DFT results

| formula | space group | case | method | result |
|---|---|---|---|---|
| ordered SrTe0.5Se2.5 | Cmm2, orthorhombic | - | hybrid DFT (HSE06) | median energy of the optical transitions 4.701 eV; energy of mixing from SrTe3 and SrSe3 in the P-421m structure -24.63 meV/atom |
| PbTi3O7 | P2_1/m, monoclinic | - | r2SCAN0 | median energy of the optical transitions 8.621 eV |
| In5Sb3S3 | Pmm2, orthorhombic | - | DFT (r2SCAN) | median energy of the optical transitions 3.733 eV |
| In2AlPAs2 | Pm, monoclinic | - | hybrid DFT (HSE06) | median energy of the optical transitions 4.561 eV |
| Si2As2O | Cmc2_1, orthorhombic | - | DFT (PBEsol) | median energy of the optical transitions 4.126 eV |
| Cd2GeSe4 | Fmm2, orthorhombic | - | DFT (PBEsol) | median energy of the optical transitions 4.494 eV |
| La3AgO6 | P2/m, monoclinic | - | DFT (PBEsol) | median energy of the optical transitions 6.281 eV |
| scandium tantalate | Pnc2, orthorhombic | - | hybrid DFT (HSE06) | median energy of the optical transitions 9.403 eV |
| Ge2Mg2S3Te | Cm | - | DFT (PBEsol) | median energy of the optical transitions 2.945 eV |
| NaAgF2 | P6_3/mmc, hexagonal | potassium atom occupying a sodium lattice site, 1 of 8 replaced | DFT (r2SCAN) | median energy of the optical transitions 9.920 eV |
| K3Na3Cd3SnPb2S12 | C2 | - | TPSSh | median energy of the optical transitions 6.278 eV |
| In4HfSn2O12 | P1, triclinic | - | hybrid DFT (HSE06) | median energy of the optical transitions 10.21 eV |
| Ag3TeSe3F | R3m | - | M06-HF | median energy of the optical transitions 10.99 eV |
| LiHfRhPb | F-43m | - | hybrid DFT (HSE06) | median energy of the optical transitions 3.826 eV |
| HgZn4SSe4 | F222, orthorhombic | - | CAM-B3LYP | median energy of the optical transitions 9.505 eV |
| Mg4Se3O | Pm-3m, cubic | - | DFT (PBEsol) | median energy of the optical transitions 5.922 eV |
| Sc2TaNbO8 | P2, monoclinic | - | BEEF-vdW | median energy of the optical transitions 6.847 eV |
| Li2ZnSiS4 | C2, monoclinic | - | hybrid DFT (HSE06) | median energy of the optical transitions 7.913 eV |
| Mg2GaAl2InO8 | Cm, monoclinic | - | hybrid DFT (HSE06) | median energy of the optical transitions 13.02 eV; energy of mixing from Mg2GaAl3O8 and Mg2GaIn3O8 in the R3m structure 44.58 meV/atom |
| La6AgAuO12 | C2/m, monoclinic | - | HSE12 | median energy of the optical transitions 9.396 eV |
| Mg4Ag2InGaS8 | Amm2, orthorhombic | - | mBJ | median energy of the optical transitions 7.723 eV |
| wurtz-stannite Ag2HgGeS4 | - | - | hybrid DFT (HSE06) | median energy of the optical transitions 6.437 eV |
| CsHg2TlTe4 | I222 | - | CAM-B3LYP | median energy of the optical transitions 7.049 eV |
| ST12 silicon | - | - | HSE06+BSE | median energy of the optical transitions 3.158 eV |
| BeAg2SiSe4 | I-4 | - | hybrid DFT (HSE06) | median energy of the optical transitions 6.374 eV |
| K4LiAg3Ti2S8 | P1, triclinic | - | DFT (r2SCAN) | median energy of the optical transitions 4.760 eV; energy of mixing from K2Ag2TiS4 and K2Li2TiS4 in the P1 structure -5.228 meV/atom |
| Au2GeO3 | Cc | - | evGW0@PBEsol | median energy of the optical transitions 7.184 eV |
| Na2Te2AsPO10 | P1, triclinic | - | DFT (r2SCAN) | median energy of the optical transitions 8.586 eV; energy of mixing from NaTePO5 and NaTeAsO5 in the P-1 structure 4.213 meV/atom |
| CdHfO3 | R-3 | - | hybrid DFT (HSE06) | median energy of the optical transitions 10.44 eV |
| Ca4GeTe4S | I4, tetragonal | - | hybrid DFT (HSE06) | median energy of the optical transitions 5.145 eV; energy of mixing from Ca4GeS5 and Ca4GeTe5 in the I4 structure 22.04 meV/atom |
| Ca4H3F5 | P-43m | - | hybrid DFT (HSE06) | median energy of the optical transitions 12.09 eV; energy of mixing from CaF2 and CaH2 in the Fm-3m structure 8.750 meV/atom |
| Cu4Hf2Se5S | Pm, monoclinic | - | hybrid DFT (HSE06) | median energy of the optical transitions 4.593 eV |